r²SCAN+rVV10 gives a surface Y atom (bonded to 6 O, and to O of the adsorbate; 1.5 Å below the adsorbate-free surface's top heavy atom; one of 2 alike) beside reacted HCOOH (split into CHO2 (on Y) and H (on O)) on hydroxylated (111) surface of bixbyite-type Y2O3 with a bridging OH coverage of 3.1 nm⁻² (adsorbed at an areal density of 0.52/nm²) (remark: other products may be lower) a smallest bond length d(Y–O) of 2.22 Å, a maximum Y–O bond length of 2.90 Å and a r(Y_surf–O_ads) of 2.74 Å.